Calculations on gaseous [BCl2Br]2 with PBE0-D3(BJ) yield an interatomic distance between the central boron atom and the chlorine atom of the ligand of 1.733 Å, an interatomic distance between the central boron atom and the bromine atom of the ligand of 1.902 Å, a q_IAO of the central B of 0.07 e, a net atomic charge of the central boron atom by Bader partitioning of 1.94 e and a distance between the two central atoms of 3.959 Å.

Calculations on gaseous BCl(AsH3)⁺ (doublet, cation of: (arsine)chloroboron) with ωB97X-D3(BJ) yield a boron–chlorine distance of 1.664 Å, a boron–arsenic distance of 2.052 Å and an angle between the B–As and B–Cl bonds of 126 °.